Calculated properties

PBEsol ΔSCF on r²SCAN+rVV10 geometries gives an F atom (in F5W; bonded to W; one of 3 alike) of reacted WF6 (split into F5W (on Al and O) and F (on Al)) on clean amorphous Al<sub>2</sub>O<sub>3</sub> surface (adsorbate coverage of 0.90 per nm²) (remark: its lab check passed, but had no case like this; one small patch, and a learned potential made the glass; other products may be lower; less sure, as electrons probably drifted into a level that the hole pulls down) a F 1s BE (vs. E<sub>vac</sub> of the adsorbate-free surface, one-point calibration to experiment) of 691.90 eV.

r²SCAN ΔSCF on r²SCAN+rVV10 geometries gives an F atom (bonded to 2 Hf of the surface) of reacted ClF3 (split into ClF2 (on Hf) and F (on Hf)) on amorphous HfO<sub>2</sub> surface at a coverage of 6.7 F atoms per nm² (adsorbate coverage of 0.84 per nm²) (remark: its lab check passed, but had no case like this; one small patch, and a learned potential made the glass; the surface is metastable, as it has a lower form; other products may be lower) a F 1s BE (vs. E<sub>vac</sub> of the adsorbate-free surface, one-point calibration to experiment) of 689.99 eV.

PBEsol ΔSCF on r²SCAN+rVV10 geometries predicts that an F atom (in F5W; bonded to W; F-W 1.89 Å) of the adsorbed product of the step O-H* + WF6 → O-WF5* + HF on OH-terminated bixbyite In<sub>2</sub>O<sub>3</sub>(111) with a bridging OH density of 3.4 nm⁻² (adsorbate coverage of 0.56 per nm²) (remark: its lab check passed, but had no case like this; the product may have lower forms; less sure, as electrons probably drifted into a level that the hole pulls down) has a F 1s BE (vs. E<sub>vac</sub> of the adsorbate-free surface, one-point calibration to experiment) of 689.54 eV.

r²SCAN ΔSCF gives an added F atom (bonded to 1 Ti at 2.10 Å and 2 Zr at 2.24 to 2.29 Å; 1.9 Å into the amorphous ZrO2 from the electrode's outer plane) at F on O's site (1.9 Å into the amorphous ZrO2 from the electrode's outer plane) in a stack of metal-insulator-metal stack (amorphous ZrO<sub>2</sub>, TiN(001) electrodes, O excess of 5.2 atoms/nm²) (remark: atoms' shifts narrowly missed their lab check; one small model of the interface; the oxide's binding energies are probably too high) a F 1s BE (vs. E<sub>F</sub>, calibrated to one measured line) of 685.76 eV.

HSE06 ΔSCF on r²SCAN+rVV10 geometries predicts that an F atom (in C5HF6O2; bonded to C; one of 6 alike) of reacted hexafluoroacetylacetone (enol) (split into C5HF6O2 (on Mg) and H (on O)) on pristine MgO (100) facet (adsorbate coverage of 0.71 per nm²) (remark: its lab check passed, but had no case like this; other products may be lower) has a F 1s BE (vs. E<sub>vac</sub> of the adsorbate-free surface, one-point calibration to experiment) of 693.03 eV.

PBEsol ΔSCF on r²SCAN+rVV10 geometries predicts that an F atom (bonded to W; one of 6 alike) of intact adsorbed WF6 on amorphous Si2N2O with 1.7 NH2, 3.4 OH and 3.4 NH per nm² (coverage 0.85 per nm²) (remark: its lab check passed, but had no case like this; one small patch, and a learned potential made the glass; the surface is metastable, as it has a lower form; a bond of the surface opens; less sure, as electrons probably drifted into a level that the hole pulls down) has a F 1s BE (vs. E<sub>vac</sub> of the adsorbate-free surface, one-point calibration to experiment) of 689.51 eV.

PBEsol ΔSCF on r²SCAN+rVV10 geometries predicts that an F atom (in F4Mo; bonded to Mo, and to Si of the surface) of reacted MoF6 (split into F3Mo (on N) and 3 × F (on Si)) on bare (0001) face of beta-Si<sub>3</sub>N<sub>4</sub> (adsorbate coverage of 0.67 per nm²) (remark: its lab check passed, but had no case like this; the surface is metastable, as it has a lower form; other products may be lower) has a F 1s BE (vs. E<sub>vac</sub> of the adsorbate-free surface, one-point calibration to experiment) of 692.55 eV.

HSE06 ΔSCF gives an added F atom (bonded to 2 Ga at 1.93 to 1.99 Å with an angle of 102°; 2.2 Å into the amorphous InGa3Zn2O8 from the interface) at an O vacancy with added 2 F (charge 0; 2.4 Å into the amorphous InGa3Zn2O8 from the interface) in a stack of HfO<sub>2</sub> on InGa<sub>3</sub>Zn<sub>2</sub>O<sub>8</sub> (both amorphous) (remark: atoms' shifts narrowly missed their lab check; one small model of the interface) a XPS binding energy of F 1s from the valence-band edge of amorphous InGa<sub>3</sub>Zn<sub>2</sub>O<sub>8</sub>, with single-line calibration to experiment of 682.32 eV.